First-principles data

the reaction Al(acac)(CH3)* → Al(CH3)* + acac* on Ru(0001), acac: acetylacetonate / optB88-vdW//rev-vdW-DF2 (remark: the same calculation in rev-vdW-DF2 missed its lab check) / E$_a$ from the adsorbed reactant: 1.29 eV
glassy InGaZnO$_4$, O atom (bonded to 2 Ga and 1 Zn at 1.84 to 1.91 Å), melt-quench model no. 7, without defects / LAK on r2SCAN geometries (remark: such values missed their lab check; a learned potential made the glass) / NQCC C_Q for ¹⁷O: 4.05 MHz
interstitial O at the (113) twin boundary of C54-TiSi$_2$, 1.4 at./nm² of solute, a < b < c / PBEsol + Landauer transport (remark: the same calculation in r2SCAN missed its lab check on pure metals' clean boundaries; may not be converged) / RA_doped − RA_clean: 0.25 fΩ m² / specific resistance (resistance × area): 1.91 fΩ m² / average electron reflection coefficient: 53.4 % / G/A (Landauer): 0.2800 ×10¹⁵ S/m²
Ba-substituted polar orthorhombic Hf$_{0.5}$Zr$_{0.5}$O$_2$ with Ba on 3.12% of cation sites and 1.56% of the O sites vacant to compensate it, (001) film, in-plane biaxial strain +2%, a single quasi-random Zr$_{16}$Hf$_{15}$BaO$_{63}$ configuration / GGA-PBEsol (remark: not checked against measurements) / one third of the trace of the static dielectric tensor at fixed strain: 27.6 / static dielectric constant normal to the film at fixed strain: 28.2 / ⟨ε$_∞$⟩: 5.29 / clamped static relative permittivity along a (long axis): 23.5 / b-axis static k value at fixed strain: 31.0 / static dielectric constant along the polar c axis at fixed strain: 28.2
oxygen interstitial (O_i) in amorphous Ga-Zn oxide with Ga:Zn = 2:1, at a site where it rests at charge 0 as a peroxide ion, with O bonded to Ga at 1.94 Å, Ga at 1.96 Å, and O bonded to Ga at 1.89 Å, Zn at 2.33 Å, Fermi level at the conduction band minimum, against ½O2 / HSE06 (remark: a learned potential made the glass; not checked against measurements, and a related check on crystals missed; one site in one model) / formation energy at charge 0: 0.98 eV / formation energy at charge -2: -2.43 eV
CH$_3$CH$_2$I adsorbed on (CH$_3$)$_3$CN-precovered Mo(110) with 2.9 (CH$_3$)$_3$CN per nm², in-plane cell area 1.75 nm² / rev-vdW-DF2 / net charge of the adsorbed species by Bader analysis: -0.23 e / work function change upon adsorption, ΔΦ: -0.19 eV / highest harmonic vibrational frequency of the adsorbate: 3091 cm⁻¹
Cl solute atom at the [001] symmetric tilt Σ5 (310) grain boundary in face-centred cubic Ir, one impurity atom per 0.94 nm² / r²SCAN (remark: not checked against measurements) / surface binding energy of the solute relative to a substitutional site in bulk Ir, negative for binding, at the most stable site on either fracture surface: -7.14 eV
amorphous Si3N4 with 4.3 NH2 and 4.3 NH per nm², reaction N-H* + WF6 → N-WF5* + HF, 1.16 nm² cell, gas at 10 Pa / transition-state theory on r2SCAN+rVV10 (remark: this method missed its lab check on sticking probabilities; its edge-sharing tetrahedra may be unusually reactive; one patch of a glass that a learned potential made; the adsorbed molecule has a nearly broken bond; the saddle may be that of another motion; the slab has a lower form) / k$_B$ T² d ln k/dT for the reaction from the adsorbed state at 250 °C: 0.86 eV / log10(ν / s⁻¹) of the reaction out of the adsorbed state at 250 °C: 15.9 / common logarithm of the forward reaction rate coefficient (per second, from the adsorbed state) at 250 °C: 7.6
one Au adatom at the A step of Ni(111), the step with a square microfacet / transition-state theory on RPBE (remark: the same calculation in r2SCAN+rVV10 missed its lab check on barriers) / Γ$_{edge}$ per path for hops along the step foot at 25 °C: 8.7e+07 s⁻¹ / Γ$_{edge}$ per path for hops along the step foot at 100 °C: 6.4e+08 s⁻¹ / Γ$_{edge}$ per path for hops along the step foot at 250 °C: 6.3e+09 s⁻¹ / Γ$_{edge}$ per path for hops along the step foot at 400 °C: 2.2e+10 s⁻¹
H interstitial in amorphous In-Ga-Zn-O (In:Ga:Zn = 2:1:2), total charge -1, r(H–Zn)₁ = 1.70 Å, r(H–Zn)₂ = 1.83 Å, r(H···O) = 2.54 Å to the nearest O / r²SCAN (remark: a learned potential made the glass; this method's wavenumbers just missed their lab check) / largest harmonic wavenumber of the hydrogen vibrations: 1392 cm⁻¹ / Bader charge of the hydrogen atom: -0.45 e
intermediate minimum on the potential energy surface for the gas-phase ligand exchange CuI + BH$_3$ → CuH + BH$_2$I, singlet state, off-pathway, with both old and new bonds present / r2SCAN-D4//ωB97X-D3(BJ) (remark: not checked against measurements) / relative enthalpy ΔH at 298 K (isolated reactants taken as zero): -109.1 kJ mol⁻¹
MgO (Fm-3m), C on O's site, charge +3, spin 1/2, about Cs symmetry, nucleus: Mg with 6 O at 1.99 to 2.15 Å and 1 C at 2.40 Å, 2.4 Å from the atom with the most spin / HSE06 (remark: this charge is never the stable one; the isotropic part lacks core polarization) / A$_{iso}$(²⁵Mg): -1.13 MHz / magnesium-25 anisotropic HFCC b defined by A∥ = a$_{iso}$ + 2b: -0.24 MHz